BaCrRuH6 (space group P42/mmc)
functional: DFT-r2SCAN
largest atomic moment: 2.79 μB
magnetisation: 0.00 T
lead of parallel spins over the best other order: -12.6 meV per magnetic atom

NaZnAs (space group P-6m2)
functional: Slack's formula on r²SCAN+rVV10's elastic constants
lattice thermal conductivity at 300 K by Slack's formula: 2.8 W/(m K)

K4Ac7Cl25 (space group Pm)
functional: HSEsol
volume: 28.7 Å³/atom

Na2OsTaO6 (space group P21/m)
functional: DFT-r2SCAN
largest atomic moment: 1.17 μB
magnetisation: 0.00 T
size of the spin polarisation at Fermi level: 0.0 %
lead of parallel spins over the best other order: -272 meV per magnetic atom

KNa5O3 (space group P21/m)
functional: DFT-PBE
net moment: 0.00 μB/atom

Fe3AlO6 (space group R3)
functional: DFT-r2SCAN
volume: 9.6 Å³/atom

KYSiSe4 (space group P212121)
functional: r²SCAN+rVV10
volume: 27.7 Å³/atom

BaIn2 (space group Imma)
functional: DFT-r2SCAN
volume: 32.6 Å³/atom